DFT results

crystal  case  theory  remark  result
wurtzite AlN with B on 12.5% of the cation sites  stress-free, one quasi-random Al42B6N48 cell  HSE06  this method missed its lab check  calculated band gap (counting any defect levels) 5.74 eV
aluminum-doped tetragonal HfO2 (P42/nmc) with a dopant cation fraction of 12.5%, compensating oxygen vacancies at a site fraction of 3.12% and the dopants filling neighboring cation planes one by one along the polar phase's c direction  stress-free, Hf28Al4O62 cell  r2SCAN  not checked against measurements; the tetragonal cell is distorted, and is tetragonal only on average  calculated band gap (counting any defect levels) 4.84 eV
180° (010) wall between ferroelectric domains of Pca21 orthorhombic Hf0.5Zr0.5O2  with the tetragonal pattern reversed and the polar layers in register, which is locally Pbca, cations ordered in planes that alternate along c, at -3% biaxial strain across the polar axis  r²SCAN+rVV10  not checked against measurements  calculated band gap (of a single domain, on the supercell's k-mesh) 4.49 eV; calculated band gap (with the walls, on the supercell's k-mesh) 4.48 eV; VBM shift relative to a single domain -0.02 eV; change in conduction band minimum from the single-domain value -0.03 eV
Al/F co-substituted rutile TiO2 (1 Ti-site Al and 1 O-site F per 8 f.u.)  lowest arrangement found, (101) film clamped to the lattice of MoO2, space group P1  HSE06 on r²SCAN+rVV10 geometries  not checked against measurements; for one orientation of the dopants  calculated band gap 3.81 eV
Ce-substituted Pca2₁ HfO2, 12.5% of cation sites  (001) film at +2% biaxial strain, one quasi-random Hf28Ce4O64 cell  HSE06 on r²SCAN+rVV10 geometries  not checked against measurements  calculated band gap (counting any defect levels) 3.74 eV
orthorhombic Pca2₁ Hf0.5Zr0.5O2  (001) film at -2% biaxial strain, one quasi-random Hf16Zr16O64 cell  HSE06 on r²SCAN+rVV10 geometries  not checked against measurements  calculated band gap 5.72 eV
(La, V) co-doped rutile TiO2 with 1 La and 1 V on Ti sites in 8 formula units  lowest arrangement found, stress-free, space group P1  DD-PBE0 on r²SCAN+rVV10 geometries  not checked against measurements; the rutile cell is partly reconstructed  calculated band gap 3.73 eV
wurtzite GaN with Mg on 12.5% of the cation sites and Hf on 12.5% of the cation sites  stress-free, one quasi-random Ga36Mg6Hf6N48 cell, lowest unconstrained path found for polarization reversal in 48 formula units  HSE06 on r²SCAN+rVV10 geometries  -  calculated band gap (at the transition state) 2.71 eV
tetragonal (P42/nmc) Hf0.5Zr0.5O2 with Be on 3.12% of the cation sites and compensating vacancies on 1.56% of the O sites  clamped to the polar phase's (111) plane at +2% biaxial strain, in its own lowest orientation, one quasi-random Zr16Hf15BeO63 cell  PBEsol  not checked against measurements; the tetragonal cell is distorted, and is tetragonal only on average  calculated band gap (counting any defect levels) 3.98 eV
wurtzite AlN with Sc on 8.33% of the cation sites  (0001) film at -2% biaxial strain, one quasi-random Al44Sc4N48 cell, uniform polarization reversal through the layered hexagonal structure  HSE06 on r²SCAN+rVV10 geometries  -  calculated band gap (at the transition state) 3.90 eV
AbC BaC-stacked antiparallel heterobilayer of HfS2 on ZrS2  sites lettered from the bottom, anions in capitals, strained to a common lattice  HSE06 on r²SCAN+rVV10 geometries  not checked against measurements  calculated band gap 1.90 eV
cation-anion co-doped HfO2 (Sc on 6.25% of metal sites, F on 3.12% of anion sites) in the antipolar orthorhombic Pbca phase  stress-free, one quasi-random Hf30Sc2O62F2 cell  PBEsol  not checked against measurements  calculated band gap (counting any defect levels) 4.24 eV
Ga-substituted m-phase Hf0.5Zr0.5O2 (P21/c) with a Ga cation fraction of 12.5% and a compensating O-vacancy fraction of 3.12%  clamped to the polar phase's (111) plane at +2% biaxial strain, in its own lowest orientation, one quasi-random Hf14Zr14Ga4O62 cell  r²SCAN+rVV10  not checked against measurements  calculated band gap (counting any defect levels) 4.02 eV
polar orthorhombic (Pca21) Hf0.5Zr0.5O2 with Se on 3.12% of the anion sites  stress-free, one quasi-random Hf16Zr16O62Se2 cell  HSE06  not checked against measurements  calculated band gap (counting any defect levels) 3.33 eV
Pca2₁ Hf0.5Zr0.5O2 with 6.25% Y on cation sites, compensated by vacancies on 1.56% of O sites  (001) film at 0% biaxial strain, one quasi-random Hf15Zr15Y2O63 cell, uniform polarization reversal with the polar and spacer layers swapping roles  HSE06 on r²SCAN+rVV10 geometries  -  calculated band gap (at the transition state) 5.24 eV
perovskite SrTiO3  (001) film at -0.5% biaxial strain, space group I4/mcm  LDA  not checked against measurements  calculated band gap 2.00 eV
polar o-HfO2 co-doped on the cation sublattice with Gd (6.25%) and Nb (6.25%)  stress-free, one quasi-random Hf28Gd2Nb2O64 cell  HSE06  not checked against measurements; 4f levels left out  calculated band gap (counting any defect levels) 4.75 eV
Y-substituted m-phase Hf0.5Zr0.5O2 (P21/c) with an Y cation fraction of 18.8% and a compensating O-vacancy fraction of 4.69%  stress-free, one quasi-random Hf13Zr13Y6O61 cell  HSE06 on r²SCAN+rVV10 geometries  not checked against measurements  calculated band gap (counting any defect levels) 5.21 eV
anatase-type TiO2–ZrO2 superlattice with (100) stacking  1 and 1 cation planes in turn, stress-free, space group P21/m  HSE06 on r²SCAN+rVV10 geometries  not checked against measurements  calculated band gap 4.21 eV
monoclinic (P21/c) ZrO2 with Be on 3.12% of the cation sites and compensating vacancies on 1.56% of the O sites  clamped to the polar phase's (001) plane at -2% biaxial strain, in its own lowest orientation, one quasi-random Zr31BeO63 cell  r2SCAN  not checked against measurements  calculated band gap (counting any defect levels) 4.12 eV
hafnium-doped wurtzite Al0.75Sc0.25N (6.25% of the cation sites) with 2.08% compensating cation vacancies  (0001) film at +2% biaxial strain, one quasi-random Al32Sc12Hf3N48 cell  HSE06 on r²SCAN+rVV10 geometries  this method missed its lab check  calculated band gap (counting any defect levels) 3.64 eV
zinc blende AlN with Cr on 50% of the cation sites  stress-free, one quasi-random Al24Cr24N48 cell  r2SCAN  the same calculation in HSE06 missed its lab check; an electronic state is unsure; a structure has almost no gap, so the k-mesh may be too coarse  calculated band gap (counting any defect levels) 0.00 eV
tetragonal (P42/nmc) Hf0.5Zr0.5O2:Al with Al at a cation-site fraction of 6.25% and compensating V_O at an O-site fraction of 1.56%  clamped to the polar phase's (001) plane at -1% biaxial strain, in its own lowest orientation, one quasi-random Hf15Zr15Al2O63 cell  r²SCAN+rVV10  not checked against measurements  calculated band gap (counting any defect levels) 4.59 eV
wurtzite AlN containing 16.7 at.% yttrium relative to total cations  (0001) film at -2% biaxial strain, one quasi-random Al40Y8N48 cell, uniform polarization reversal through the layered hexagonal structure  HSE06 on r²SCAN+rVV10 geometries  -  calculated band gap (at the transition state) 3.71 eV
Ruddlesden-Popper Sr4Ti3O10  (001) film clamped to the lattice of SrMoO3, space group Aea2  DD-PBE0 on r²SCAN+rVV10 geometries  not checked against measurements; its symmetry isn't settled  calculated band gap 3.65 eV
Pca2₁ ZrO2 with 6.25% La on cation sites, compensated by vacancies on 1.56% of O sites  (111) film at -1% biaxial strain, one quasi-random Zr30La2O63 cell  HSE06 on r²SCAN+rVV10 geometries  not checked against measurements  calculated band gap (counting any defect levels) 4.90 eV
Ti-substituted ZrO2 with the tetragonal P42/nmc structure and an Ti cation fraction of 6.25%  clamped to the polar phase's (111) plane at +3% biaxial strain, in its own lowest orientation, one quasi-random Zr30Ti2O64 cell  LDA  not checked against measurements; the tetragonal cell is distorted, and is tetragonal only on average  calculated band gap (counting any defect levels) 3.40 eV
polar orthorhombic (Pca21) Hf0.5Zr0.5O2 with Y on 3.12% of the cation sites, Ga on 3.12% of the cation sites and compensating vacancies on 1.56% of the O sites  stress-free, one quasi-random Hf15Zr15YGaO63 cell, uniform polarization reversal with the polar and spacer layers swapping roles  HSE06 on r²SCAN+rVV10 geometries  the band's highest image may be no saddle; another path to the same state is lower  calculated band gap (at the transition state) 5.06 eV
polar orthorhombic (Pca21) ZrO2 with Gd on 18.8% of the cation sites and compensating vacancies on 4.69% of the O sites  stress-free, one quasi-random Zr26Gd6O61 cell  HSE06  not checked against measurements; the polar phase is strongly distorted; a more distorted form of the stress-free polar phase is lower; 4f levels left out  calculated band gap (counting any defect levels) 5.02 eV
rutile-phase TiO2 with 4 substitutional Te on the Ti sublattice per 8-formula-unit supercell  one quasi-random cell, stress-free, space group P1  HSE06 on r²SCAN+rVV10 geometries  not checked against measurements; functionals give different forms of the rutile cell  calculated band gap 3.36 eV
calcium-doped TiO2 anatase (2 Ca in place of titanium and 2 vacant oxygen sites in 8 formula units)  lowest arrangement found, stress-free, space group P-1  HSE06 on r²SCAN+rVV10 geometries  not checked against measurements; the anatase cell is probably only metastable; the anatase cell is partly reconstructed  calculated band gap 4.45 eV
Pca2₁ ZrO2 with 3.12% Mg on cation sites, compensated by vacancies on 1.56% of O sites  clamped to the polar phase's (111) plane at +2% biaxial strain, in its own lowest orientation, one quasi-random Zr31MgO63 cell  HSE06 on r²SCAN+rVV10 geometries  not checked against measurements  calculated band gap (counting any defect levels) 5.15 eV